| formula | system | method | remark | energy relative to the polar Pca21 phase [meV per formula unit] |
|---|---|---|---|---|
| tetragonal (P42/nmc) HfO2 with uncompensated O vacancies on 6.25% of the O sites | Hf32O60 supercell, cell shape and volume relaxed to zero stress | r2SCAN+rVV10 | this method missed its lab check; the tetragonal cell is distorted, and is tetragonal only on average | 60.2 |